First-principles data

formula, symmetry, case, theory, remark, result, observed
TaWMo, Fmm2, -, PET-OMat-S (machine-learned potential), -, formation energy -0.08 eV per atom, -
(100)-oriented orthorhombic CdHgZnTe3 surface, Imm2, 6.7 Å thick, HSE06@PBE, -, ionization energy 5.49 eV, -
3C-silicon carbide, -, "C_Si⁰ defect, C-rich limit, 54-atom supercell", PET-OMat-S (machine-learned potential), -, formation energy 3.01 eV, -
CdAs2, I4122, -, PBE, -, calculated widest gap near the Fermi level 0.231 eV; calculated gap between filled and empty levels 0.231 eV, band gap 1.0 eV (298 K)
rhombohedral CdZn2In2O6, R3m, -, HSE06, -, calculated widest gap near the Fermi level 1.899 eV; calculated gap between filled and empty levels 1.899 eV, -
(11-20)-oriented hexagonal TiTaSi2 surface, P-6m2, 8.7 Å thick, PBEsol, -, work function 3.58 eV, -
(0001)-oriented phenacite-type germanium(IV) nitride surface, -, 6.2 Å thick, PBE, -, mean distance to the nearest neighbour 1.796 Å; distance between the film's outermost nuclei 5.287 Å; shortest distance between two atoms 1.743 Å, -
monoclinic HfVSe2Te2, Pm, "two-dimensional structure, thickness 1 layer", PBE, -, calculated band gap 0.00 eV, -
Ta2GaC MAX phase, P63/mmc, "(10-10) surface, 5.4 Å film", PBEsol, -, surface energy 2.82 J/m², -
Ga3Al3P2As4, P3m1, -, PBE, -, calculated widest gap near the Fermi level 1.044 eV; calculated gap between filled and empty levels 1.044 eV, -
TiNiCu, I4mm, "(110) surface, 6.6 Å film", PBEsol, doubtful: it includes the strain energy of another functional's geometry, surface energy 1.98 J/m², -
tetragonal niobium phosphide, I41md, "Vac_Nb⁰ defect, +1% biaxial strain in the (001) plane, 36-atom supercell", PBE, -, calculated gap between filled and empty levels 0.000 eV, -